Q: What does r2SCAN+rVV10 give for Pd2SeTeS2 (space group P1) (remark: doubtful: it includes the strain energy of another functional's geometry)?
A: The ΔHf is -0.3 eV per atom.

Q: What does PBEsol give for MoTa2AlC3 (space group Cm)?
A: The D(E) averaged from about 0.4 eV below to about 0.4 eV above EF is 0.370 states/eV per atom.

Q: What does HSE06 give for a neutral S-on-Se antisite in Zn4S2SeTe (space group I-4) (32-atom cell)?
A: The calculated widest gap in the density of states around EF is 2.563 eV and the calculated occupied-unoccupied gap is 2.563 eV.

Task: estimate the r2SCAN result for Ru substituting for Zr in monoclinic ZrO2 (space group P21/c) (1 in 8).
Answer: substitution energy 9.0 eV

Task: estimate the HSE06+D3 result for a sheet of HfP2O6F2 (space group P-3m1) (3 layers).
Answer: E_vac − E_VBM 9.2 eV

Task: estimate the BEEF-vdW result for a neutral Sc vacancy in ScCo2 (space group Fd-3m) (24-atom cell, Sc-rich).
Answer: ΔEf 2.6 eV

Q: What does r2SCAN give for a neutral missing tungsten atom (VW) in Ta4Nb3W (space group P4/mmm) (32-atom supercell, referenced to the pure elements)?
A: The ΔEf is 3.0 eV.

Q: What does PBEsol give for Co substituting for Ni in ScRhNiZn (space group F-43m) (1 in 8)?
A: The substitution energy is 0.2 eV.

Q: What does PBEsol give for the (110) face of zircon-type HoVO4 (5.0 Å slab)?
A: The mean nearest-neighbor separation is 1.793 Å, the z_max − z_min of the slab's atomic positions is 4.474 Å and the min. internuclear distance is 1.684 Å.

Q: What does HISS give for Mn substituting for Lu in fergusonite LuNbO4 (space group C2/c) (1 in 4)?
A: The calculated widest gap in the density of states around EF is 3.632 eV, the calculated occupied-unoccupied gap is 3.632 eV, the net spin magnetic moment per cell is 4 Bohr magnetons and the largest atomic spin magnetic moment is 3.528 Bohr magnetons.

Task: estimate the r2SCAN result for aluminum-site tin (SnAl) in Ca3Al2As4 (space group C2/c) (substitution level 1/8).
Answer: lattice parameter a 13.01 Å, cell parameter along the b axis 10.20 Å, lattice constant c 6.686 Å, average distance from the dopant site to its 4 nearest neighbors 2.674 Å and relative change in mean atomic volume 1.854 %

Q: What does PBEsol give for a (11-20) slab of PdNi (t ≈ 8 Å, outermost Pd atoms replaced with Fe)?
A: The mean nearest-neighbor separation is 2.386 Å, the vertical distance between the top and bottom atoms is 6.287 Å and the distance from a substituted site to the nearest host atom in the film is 2.334 Å.

Task: estimate the LDA result for iron-site gallium (GaFe) in FeZnSn2O6 (space group R3) (substitution level 1/4) (remark: doubtful: it includes the strain energy of another functional's geometry).
Answer: substitution energy -1.3 eV

Task: estimate the HSEsol result for the (10-10) face of BaIrO3 (space group P6_3mc) (19.8 Å slab) (remark: doubtful: it includes the strain energy of another functional's geometry).
Answer: specific surface energy 0.5 J/m^2

Q: What does PBEsol give for the (010) face of BaSrCdPBi (space group Cmc2_1) (17.0 Å slab)?
A: The calculated VBM–CBM gap is 0.0 eV.

Q: What does r2SCAN+rVV10 give for ScGeSbSe4 (space group R3m)?
A: The lattice parameter a is 3.900 Å and the lattice constant c is 39.99 Å.

Q: What does HISS give for Pd5Ag2Bi (space group C2/m)?
A: The D(E) averaged from about 0.4 eV below to about 0.4 eV above EF is 0.262 states/eV per atom.

Task: estimate the HSE06 result for the (110) face of Nb5Ru (space group P4/mmm) (4.5 Å slab).
Answer: D(E) averaged from about 0.2 eV below to about 0.2 eV above EF 0.862 states/eV per atom

Q: What does rev-vdW-DF2 give for NbSnS3Se (space group Pm)?
A: The D(E) averaged from about 0.4 eV below to about 0.4 eV above EF is 0.331 states/eV per atom.

Task: estimate the r2SCAN result for antimony-site phosphorus (PSb) in YCd2SbO6 (space group R3) (substitution level 1/4).
Answer: lattice parameter a 5.539 Å, lattice constant c 14.35 Å, average distance from the dopant site to its 6 nearest neighbors 1.762 Å and relative change in mean atomic volume -3.482 %

Q: What does r2SCAN+rVV10 give for D022 TiAl3 (space group I4/mmm)?
A: The D(E) averaged from about 0.4 eV below to about 0.4 eV above EF is 0.420 states/eV per atom.

Task: estimate the rMS-RPBEl result for ruthenium-site manganese (MnRu) in OsRuP4 (space group P2/m) (substitution level 1/8) (remark: doubtful: it includes the strain energy of another functional's geometry).
Answer: substitution energy 0.7 eV

Q: What does PBEsol give for carbon-site phosphorus (PC) (next to 3 Ta and 3 Ti) in TaTi2C3 (space group P-3m1) (substitution level 1/12)?
A: The D(E) averaged from about 0.4 eV below to about 0.4 eV above EF is 0.260 states/eV per atom.

Q: What does r2SCAN give for the (10-10) face of hexagonal PdTe (10.8 Å slab)?
A: The mean nearest-neighbor separation is 2.759 Å, the z_max − z_min of the slab's atomic positions is 9.418 Å and the min. internuclear distance is 2.740 Å.